Simulation summary

Calculations on MnFe2PdPt2 (#99) with PBEsol (remark: not the ground state) yield a net magnetization of 1.8 μB/atom. With SevenNet-l3i5 (machine-learned potential), we obtain for La4BiSe2S (#69) a bulk modulus B_0 of 68 GPa.